Computed values

F-adsorbed GaAs(110) (θ = 11.8 F/nm², initially adsorbate-free surface) (1.35 nm² supercell) was studied in r²SCAN+rVV10 (remark: a rebuilt layer, which a real surface needn't reach; this method missed its lab check on level shifts), where its vacuum level shift relative to the unmodified surface, referenced to the electrostatic potential deep in the slab equals 1.74 eV.